Task: estimate the HISS result for C incorporated on the O sublattice in sapphire (aluminum oxide) (spin-polarized, total moment 0 μB at charge state +2 and 1 μB at charge state +1) (remark: it has rearranged away from the named sites; a lower electronic state was found; one charge is never the lowest (negative U); such values missed their lab check).
Answer: vertical emission energy for radiative capture of an electron by the defect in charge state +2 1.16 eV, vertical optical transition energy for electron ionization at q = +1 8.44 eV, vertical transition energy for radiative hole capture, initial charge state +1 1.01 eV and E_abs for hole photoemission to the valence band from q = +2 (vertical) 8.29 eV